RhCu5 in #12 was studied in hybrid DFT (HSE06), where its density of electronic states g(E) within roughly 0.2 eV on either side of the Fermi level equals 0.262 states/eV per atom.

Within DFT (r2SCAN), Sb substituting for Se (site 4 of 4) in LaSe2 in Pma2 (1 in 16) is found to have an a of 8.525 angstrom, a b lattice parameter of 4.266 angstrom, a cell parameter along the c axis of 8.741 angstrom, a mean distance between the dopant and its 2 nearest neighbours of 2.667 angstrom and a relative variation of the volume per atom of 0.752 %.

Substitutional iron on the copper site in Mg3Y2Cu in #166 (site fraction 1/4) was studied in WC, where its density of electronic states g(E) within roughly 0.4 eV on either side of the Fermi level equals 1.050 states/eV per atom, its spin polarization near the Fermi level equals -12.34 % and its maximum spin magnetic moment on a single atom equals 2.823 μB.

Substitutional palladium on the copper site in NbCuAl2 in #123 (site fraction 1/8) was studied in HISS, where its density of electronic states g(E) within roughly 0.4 eV on either side of the Fermi level equals 0.218 states/eV per atom.

Within DFT (PBEsol), a (100) film of Ta2WMn (about 9 Å thick ({110} on the underlying cubic axes)) is found to have a work function φ of 4.73 eV.

A neutral Cu interstitial in Co4B6O13 in I-43m (46-atom cell, from the pure elements) was studied in DFT (PBEsol) (remark: not the ground state), where its ΔE_f equals 1.87 eV.

Within r²SCAN+rVV10, Pt3Ni4Ge4 in #156 is found to have a density of electronic states g(E) within roughly 0.4 eV on either side of the Fermi level of 0.437 states/eV per atom.

A two-dimensional crystal of Cu2MoSe4 in #121 (1 layer thick) was studied in hybrid DFT (HSE06) (remark: doubtful: it includes the strain energy of another functional's geometry), where its formation energy equals -0.41 eV per atom.

Within DFT (r2SCAN), substitutional germanium on the antimony site (site 2 of 2) in Al5As2Sb3 in #8 (site fraction 1/9) is found to have an a of 7.254 angstrom, a b lattice parameter of 21.11 angstrom, a cell parameter along the c axis of 4.186 angstrom, a mean distance between the dopant and its 4 nearest neighbours of 2.464 angstrom and a relative variation of the volume per atom of -1.510 %.

Within hybrid DFT (HSE06), substitutional zirconium on the niobium site (14-fold site) in Nb3N in #62 (site fraction 1/24) (remark: doubtful: the cell isn't fully relaxed) is found to have a density of electronic states g(E) within roughly 0.4 eV on either side of the Fermi level of 0.373 states/eV per atom.

TiNbO4(100) surface in #51 (3.9 Å thick film) was studied in r²SCAN+D3(BJ), where its work function φ equals 3.75 eV.

The (100) surface of FrRb2TaTe4 in I-42m (8.7 Å film) was studied in DFT (r2SCAN), where its ionization energy equals 4.99 eV.

Within HSE06+D3, a two-dimensional crystal of AlPS4 in #12 (3-layer-thick film) is found to have a theoretical VBM–CBM gap of 3.22 eV.

V5Pd(100) surface in #12 (17.7 Å thick film) was studied in MEAM (force field), where its γ_surf equals 2.71 J m⁻².

Within DFT (PBEsol), RhAl3S6(11-20) surface in #148 (12.0 Å thick film) is found to have a theoretical VBM–CBM gap of 0.62 eV.

A neutral missing titanium atom (10-fold site) in Ti3Te2 in #139 (supercell of 45 atoms) was studied in r²SCAN+D3(BJ), where its mean outward NN displacement Δr around the defect equals -0.092 angstrom and its greatest distance moved by any host atom equals 0.220 angstrom.

Within DFT (r2SCAN), AgCuGa2Se4 in #82 is found to have a bulk modulus of 64 GPa.

MgTiIrPt(100) surface in #119 (8.3 Å thick film) was studied in rMS-RPBEl, where its work function φ equals 4.31 eV.

Within r²SCAN+D3(BJ), a two-dimensional crystal of h-W2N3 (3-layer-thick film) is found to have a density of electronic states g(E) within roughly 0.2 eV on either side of the Fermi level of 0.353 states/eV per atom.

FeCo2Ni4 in #160 was studied in MACE-MPA-0 (machine-learned potential), where its lowest optical-branch frequency at the BZ center (negative for an imaginary mode) equals 65.28 cm-1.

Substitutional aluminum on the copper site in stannite-type Cu2ZnGeSe4 (site fraction 1/10) was studied in DFT (r2SCAN), where its a equals 5.633 angstrom, its cell parameter along the c axis equals 11.23 angstrom, its mean distance between the dopant and its 4 nearest neighbours equals 2.411 angstrom and its relative variation of the volume per atom equals 2.375 %.

Within DFT (r2SCAN), substitutional mercury on the cadmium site (next to 4 Te) in PbCd2STe2 in #156 (site fraction 1/8) is found to have a theoretical width of the largest electronic gap close to E_F of 1.010 eV and a theoretical occupied-unoccupied gap of 1.010 eV.

Within DFT (PBEsol), UHg2(10-10) surface in #191 (8.8 Å thick film) is found to have a work function φ of 4.47 eV.

Within HISS, ilmenite-type NiTiO3(11-20) surface (5.0 Å thick film) (remark: not the ground state) is found to have a maximum spin magnetic moment on a single atom of 1.758 μB.